Simulation summary

VAgS2 (space group Cm, #8)
functional: r2SCAN+rVV10
volume per atom: 18.1 Å³ per atom

PtPdKCs3C4 (space group Cm, #8), temperature: 300
functional: Boltzmann equation in r2SCAN
mean phonon thermal conductivity at room temperature calculated with the r2SCAN functional: 2.68 W m⁻¹ K⁻¹
lowest directional κL at room temperature (r2SCAN, phonon BTE): 0.67 W m⁻¹ K⁻¹
ratio of maximum to minimum directional lattice thermal conductivity at room temperature from the Boltzmann transport equation with the r2SCAN functional: 9.95
average phonon linewidth-to-frequency ratio at room temperature from the Boltzmann transport equation with r2SCAN: 4.14 %
off-diagonal fraction κOD/κL at room temperature (BTE, r2SCAN): 10.35 %

TaNb2VIr4Ge4 (space group Pmm2), element: Ir
functional: r2SCAN meta-GGA
¹⁹³Ir isomer shift range δ_max − δ_min over all sites: 0.05 mm/s

(111) InPd2Sb surface (space group P4/mmm, #123)
functional: DFT (PBEsol)
workfunction: 4.49 eV